{"compound": "the gas-phase ligand exchange MoO2Br2 + Ga(CH3)3 → MoO2(CH3)Br + Ga(CH3)2Br", "method": "ωB97M-V//ωB97X-D3(BJ)", "transmission coefficient κ (Eckart tunneling, highest TS, 100 °C)": 1, "transmission coefficient κ (Eckart tunneling, highest TS, 200 °C)": 1, "transmission coefficient κ (Eckart tunneling, highest TS, 300 °C)": 1, "transmission coefficient κ (Eckart tunneling, highest TS, 400 °C)": 1}
{"compound": "interstitial Sc in organosilicate glass (SiCOH) where methyl groups number one-third of the Si atoms", "system": "total cell charge 0, mean over cells of the lowest-energy site", "method": "r²SCAN", "remark": "the glass is a bond-switching model", "electrons lost by Sc according to Bader charge analysis [e]": 2.07, "total spin moment of the cell [μ_B]": 1}
{"compound": "clean (110) facet of RuAl", "system": "ordered monolayer of the thiol C12H10S (R-SH → RS* + ½ H2, R = biphenyl-4-yl), 3.99 molecules per square nanometre, with 2 in the computational cell", "method": "rev-vdW-DF2", "remark": "this kind of calculation missed its lab check; r2SCAN+rVV10's magnetism here may be an artefact; such changes were mostly too negative", "work-function modification Δϕ due to the coating [eV]": -1.24}
{"compound": "O interstitial at the SiO2/Si0.75Ge0.25(001) interface (Si0.75Ge0.25 strained to Si)", "system": "Si0.75Ge0.25 side of interface 2, 0.8 Å in, coordinated by 2 Si when charged 0 and by 2 Si when charged -2", "method": "HISS", "remark": "one site in one model; one charge is only metastable; its rebonding leaves an atom further out short of a bond; the same calculation in HSE06 missed its lab check", "E(0/-1) − EV, with EV of Si0.75Ge0.25 [eV]": 4.75, "E(0/-2) − EV, with EV of Si0.75Ge0.25 [eV]": 2.76}